First-principles data

formula, space group, case, functional, remark, defect relaxation volume in charge state -2 at E_F = E_VBM [Å^3], "relaxation volume (charge state -2, electron reservoir at the CBM) [Å^3]", "dE_f/dε_∥ ((001) biaxial strain, tension positive, charge state -2, E_F = E_VBM) [meV/%]", "∂E_form/∂ε for [100] uniaxial loading with free lateral relaxation, tensile strain positive, charge -2, Fermi energy at the VBM [meV/%]"
indium gallium zinc oxide (InGaZnO4), No. 10, "(Hf(In) + V(In)) complex, ordered cation arrangement, most stable geometry at each charge q", r²SCAN, not checked against measurements, -1.8, -8.1, 11, 12